Computed values

crystal & space group & functional & SOC-induced valence-band spin splitting [meV] & spin-splitting coefficient α_VB [eV Å] & SOC-induced conduction-band spin splitting [meV] & spin-splitting parameter α of the conduction band [eV Å] \\
\hline
SnF4 & Cmmm & r2SCAN+SOC & 0.00 & 0.00 & 0.00 & 0.00 \\